| crystal | symmetry | method | remark | result |
|---|---|---|---|---|
| rhombohedral Na3Y3TeS8 | R-3m | r2SCAN | - | energy spacing of the two uppermost valence bands 0.72 eV |
| hexagonal SnSeS | P63mc | r2SCAN+rVV10 | - | Sn 5s orbital occupancy per atom 1.2; DOS-weighted average of E − E_VBM over occupied Sn 5s states -7.52 eV; Sn 5p orbital occupancy per atom 2.0; Se 4p orbital occupancy per atom 4.4; DOS-weighted average of E − E_VBM over occupied Se 4p states -1.84 eV; S 3p orbital occupancy per atom 4.5 |
| cubic La3SnO | Pm-3m | r2SCAN+rVV10 | metallic, and in good metals electrons carry most of the heat | electronic part of the thermal conductivity (WF law, r2SCAN, 300 K) 17 W/mK; B/G ratio 2.00; longitudinal wave velocity 4.25 km s⁻¹; sound velocity vT (shear mode) 2.32 km s⁻¹; vm 2.59 km s⁻¹; Debye temperature 262 K; minimum lattice thermal conductivity κ_min 0.57 W/mK |
| MgHgSe2 | R3m | GW (G0W0@r2SCAN) | - | theoretical smallest direct band-gap energy Eg,dir 1.31 eV; quasiparticle residue at the top of the valence band 0.74; Z(CBM) 0.78; theoretical Eg (with SOC) 1.22 eV; theoretical lowest direct energy gap with spin–orbit effects 1.22 eV |
| orthorhombic Sr2H3F | Pmc21 | r2SCAN shifted to the HSE06 gap | - | direct absorption edge (α = 1 μm⁻¹) 5.40 eV; theoretical offset of the absorption onset above the band gap 0.25 eV; direct absorption edge (α = 10 μm⁻¹) 5.53 eV; direct optical absorption coefficient α at λ = 589 nm 0.00 per μm; photovoltaic efficiency limit of a 0.5 μm film from direct optical transitions 0.0 % |
| monoclinic YSc3O | P21/c | r2SCAN | - | elastic constant C11 117 GPa; elastic constant C12 36.5 GPa; elastic constant C13 44.0 GPa; elastic constant C22 133 GPa; elastic constant C23 38.1 GPa; elastic constant C33 125 GPa |
| hexagonal Y3ZnGa3Sn2 | P-62m | r2SCAN | - | average net Bader charge per Y atom 1.55 e; average net Bader charge per Zn atom -0.50 e; average net Bader charge per Ga atom -0.46 e; average net Bader charge per Sn atom -1.38 e |
| monoclinic K2AuTlO | P21/m | r2SCAN+rVV10 shifted to the HSE06 gap | - | theoretical offset of the absorption onset above the band gap 0.65 eV; direct absorption edge (α = 10 μm⁻¹) 1.32 eV; direct optical absorption coefficient α at λ = 589 nm 34 per μm; photovoltaic efficiency limit of a 0.5 μm film from direct optical transitions 5.3 % |
| orthorhombic MgPtIn2 | Cmcm | r2SCAN | - | N(EF) 0.35 per eV per atom |
| orthorhombic K3AsSe4 | Pnma | r2SCAN+rVV10 | - | zz component of the As electric-field-gradient tensor in its principal axis system -2.66 ×10²¹ V/m²; EFG asymmetry parameter η at the As site 0.88; magnitude of CQ(As) 20.0 MHz; highest ν_NQR(As) 11.2 MHz |
| ScSe | P-6m2 | r2SCAN | - | σ_abs/V for a small spherical nanoparticle in water at λ = 400–700 nm 14 μm²/μm³; σ_abs/V for a small spherical nanoparticle in water at λ = 700–1350 nm 4.8 μm²/μm³ |
| triclinic Mg2In6Sn | P-1 | r2SCAN | - | CIE 1976 lightness 93; CIE a* 0.00; b* (CIELAB color) 0.00; C* (CIELAB color) 0.00 |
| orthorhombic BaPd5Si3 | Cmcm | r2SCAN | - | compression modulus 124 GPa |
| orthorhombic CaInF5 | Immm | r2SCAN | - | shear modulus 26.6 GPa; elastic modulus (E) 71.2 GPa; lateral contraction ratio ν 0.34; D_calc 3.55 g cm⁻³; hydrostatic bulk modulus 70.0 GPa; universal anisotropy 11 |
| NaScP2O7 | P21/c | r2SCAN | - | E_f -2.84 eV/atom |
| orthorhombic Ca2FeCrO5 | Pnma | r2SCAN+U | - | energy above the hull (EAH) 10 meV atom⁻¹; D_calc 4.06 g cm⁻³ |
| Hf2TaFe3 | P4/mmm | r2SCAN | - | theoretical bandgap energy 0.00 eV |
| orthorhombic Pd6AgAu5 | Cmmm | r2SCAN | - | average interband ε₂ between 800 and 2500 nm 25 |
| monoclinic Fr5USe5 | C2/m | r2SCAN+rVV10 | - | energy above the hull (EAH) 37 meV atom⁻¹; D_calc 6.37 g cm⁻³; SOC-corrected formation energy -1.320 eV/atom |
| ScMg4Pt15 | P4/mmm | r2SCAN | - | N(EF) including spin-orbit coupling 0.89 per eV per atom; cohesive energy per atom with spin-orbit coupling (SOC) 5.10 eV/atom |
| orthorhombic Na2MnN2 | Ibam | r2SCAN | - | mean Na Bader volume 8.9 Å3; mean Mn Bader volume 9.3 Å3; mean N Bader volume 18.9 Å3 |
| LuCuS2 | P3m1 | r2SCAN | - | DOS-weighted average of E − E_VBM over occupied S 3p states -3.66 eV |
| SnV4S8 | F-43m | r2SCAN | - | magnetization M 0.00 μ_B/atom |
| hexagonal Y3PdIn3Si2 | P-62m | r2SCAN | - | real part ε1 of the complex permittivity for 633 nm light 6.1; Im(ε) at 633 nm 23 |
| CsTiSbO4 | P21/m | r2SCAN+rVV10 | - | volume 19.4 A^3/atom |
| monoclinic InRuO4 | P2/c | r2SCAN | - | elastic constant C44 83.3 GPa; elastic constant C55 93.1 GPa; elastic constant C66 87.7 GPa; elastic constant C15 7.4 GPa; elastic constant C25 -13.0 GPa; elastic constant C35 4.9 GPa |
| monoclinic Na3Sb3O6(AsO4)2 | P21/c | r2SCAN | - | elastic constant C46 -11.8 GPa |
| cubic ZrCoPtZn | F-43m | r2SCAN | - | elastic constant C11 209 GPa; elastic constant C12 143 GPa; elastic constant C44 78.0 GPa |
| orthorhombic K2P3 | Fddd | r2SCAN+rVV10 shifted to the HSE06 gap | - | index of refraction for a-polarized light (589 nm) 3.83; RI at 589 nm (along b) 3.45; index of refraction along c at a wavelength of 589 nm 2.21 |
| Fe2CoAl | Immm | r2SCAN | - | average net Bader charge per Fe atom -0.22 e; average net Bader charge per Co atom -1.17 e; average net Bader charge per Al atom 1.61 e |
| monoclinic Mg2AgAu3 | C2/m | r2SCAN | - | minimum magnesium–gold bond distance d_min 2.74 Å; minimum silver–gold bond distance d_min 2.81 Å |
| tetragonal Ba2Ir3CuSb4 | P-4m2 | r2SCAN | - | zz component of the Ba electric-field-gradient tensor in its principal axis system -3.04 ×10²¹ V/m²; EFG asymmetry parameter η at the Ba site 0.52; magnitude of CQ(Ba) 17.4 MHz; highest ν_NQR(Ba) 9.07 MHz; zz component of the Cu electric-field-gradient tensor in its principal axis system 0.76 ×10²¹ V/m²; EFG asymmetry parameter η at the Cu site 0.00 |